α-AlF3 (R-3c), Se on F's site
functional: HSE
nearest-neighbour Se–F distance, charge state +1: 2.08 angstrom
off-center distance of the Se dopant, charge state +1: 1.04 angstrom
nearest-neighbour Se–Al distance, charge state 0: 2.30 angstrom
off-center distance of the Se dopant, charge state 0: 0.84 angstrom
nearest-neighbour Se–Al distance, charge state -1: 2.24 angstrom
off-center distance of the Se dopant, charge state -1: 0.86 angstrom